Simulation summary

| formula | case | method | remark | preferred charge state in the p-type limit (Fermi level at the In0.5Ga0.5As VBM) [e] | lowest-energy charge state with the Fermi level at the In0.5Ga0.5As CBM [e] |
|---|---|---|---|---|---|
| interstitial H near the interface of Al2O3 on As-terminated In0.5Ga0.5As(001) | Al2O3/In0.5Ga0.5As(001) interface 2, lower As-terminated In0.5Ga0.5As face, 1.6 Å away on the In0.5Ga0.5As side, coordinated by 1 As (q = +1) or 1 As (q = -1) | HISS | one site in one model; shallow levels aren't counted | 1 | -1 |